First-principles data

compound	space group	method	absorption cross section per particle volume (C_abs/V) for a small sphere immersed in water, 400 to 700 nm [μm²/μm³]	absorption cross section per particle volume (C_abs/V) for a small sphere immersed in water, 700 to 1350 nm [μm²/μm³]
TaRh2Pt3	Fddd	DFT-r2SCAN	11	2.9
Sn4Ag2Ba3	C2/m	DFT-r2SCAN	16	5.9
CuY4Se3	I4/mmm	DFT-r2SCAN	23	12
PtCo2Ti2	P4/mbm	DFT-r2SCAN	9.1	3.9